Computed values

* TiNiSi₄ (R3̄m), (112̄0) surface plane, film 7.3 angstroms in thickness: DFT (PBE) (remark: doubtful: it includes the strain energy of another functional's geometry) specific surface energy 1.4 J m⁻²
* 3C-SiC (F4̄3m), (110) surface plane, 4.6 Å layer with hydrogen surface passivation: DFT (LDA) electron affinity 2.9 eV
* BiSbSe₂Te (R3̄m): SevenNet-l3i5+D3(BJ) (machine-learned potential) softest optical mode frequency at q = 0 (negative if unstable) 22.31 1/cm
* AgPd₂AuSn₂ (P3̄m1), (101̄0) surface plane, film 12.1 angstroms in thickness: DFT (LDA) (remark: doubtful: the cells may differ in a second way, such as a distortion that only some of them made, so their differences needn't come from the stated change) work function Φ 4.7 eV
* In₃GaAlP₅ (Imm2), (010) surface plane, film 4.0 angstroms in thickness: rev-vdW-DF2 (remark: doubtful: it includes the strain energy of another functional's geometry) specific surface energy 0.7 J m⁻²
* KMnO2 (Pnma), neutral K vacancy, 32-atom cell: DFT (PBEsol) average outward breathing displacement of the defect's nearest neighbours 0.197 angstrom, largest displacement of a host atom 1.442 angstrom
* Ge2STe (Cm), (010) surface, 6.0 Å film: HSE06@PBE electron affinity 4.0 eV
* WRe2S3Se3, sheet: DFT (PBE) (remark: doubtful) electron affinity 4.2 eV
* Al3N2P (Imm2): DFT (PBE) computed bandgap 0.0 eV
* Mg₄ZrGeO₈ (I4̄): MACE-MPA-0+D3(BJ) (machine-learned potential) Voigt–Reuss–Hill shear modulus 29.11 GPa, aggregate Young's modulus Y (VRH) 78.72 GPa, highest zone-center phonon frequency of the computed cell 736.6 1/cm, Poisson's ratio (Hill) 0.352
* β-Si₃N₄: PBE0@PBE computed widest DOS gap near the Fermi level E_F 6.496 eV, computed E_LUMO − E_HOMO 6.496 eV [observed: Si3N4 (amorphous): band gap 5.0 eV (298 K)]
* In₂GaPAs₂ (P3m1), (112̄0) surface plane, film 4.2 angstroms in thickness: DFT (PBE) VBM depth below vacuum 5.3 eV